## Rb₂Li₇GaO₆ (Cmm2, #35)
a learned potential, on a structure that the potential relaxed and DFT didn't results
volume by a learned potential, on a structure that it relaxed and DFT didn't: 11.56 Å³ per atom
formation energy by a learned potential, on a structure that it relaxed and DFT didn't: -1.984 eV per atom
energy above rivals by a learned potential, on a structure that it relaxed and DFT didn't: 75 meV per atom

## TlSrPbTaO₆ (R3, #146)
r2SCAN results
bulk modulus: 115 GPa
shear modulus: 45 GPa
Young's modulus: 119 GPa

## BaSrS₄ (P4/nbm, #125)
r2SCAN+rVV10 results
formation energy: -1.66 eV per atom

## orthorhombic CaHfO3 (Pnma), gap: HSE06, wavelength: 589, thickness: 500
an independent-particle absorption spectrum (r2SCAN+rVV10, shifted to HSE06's gap) results
Abbe number: 45.7

## Rb₃Co₄O₈ (P4̄, #81)
r2SCAN+U results
formation energy: -1.29 eV per atom

## Sr₃Lu₂O₆ (R3̄c, #167)
r2SCAN results
volume: 15.4 Å³ per atom

## SrNiSi3 (I4mm)
PBE results
density: 4.43 g/cm³
energy above competing phases: -33 meV/atom
cohesive energy: 4.46 eV/atom
states at Fermi level: 0.33 per eV per atom

## Ca2CuZn2P3 (P3m1)
r2SCAN+rVV10 results
density: 4.10 g/cm³
energy above competing phases: 20 meV/atom
cohesive energy: 3.71 eV/atom

## KMgP (P4/nmm, #129)
PBE results
magnetic moment: 0.00 μB per atom

## TmPd₂Si₂ (I4/mmm, #139)
PBE results
density: 8.59 g/cm³
energy above competing phases: -79 meV/atom
states at Fermi level: 0.46 per eV per atom

## Rb2Zr(BO3)2 (R-3m)
r2SCAN results
shear modulus: 40 GPa
Young's modulus: 101 GPa

## Na3BN2 (P42/mnm)
HSE06 results
theoretical least direct gap: 2.97 eV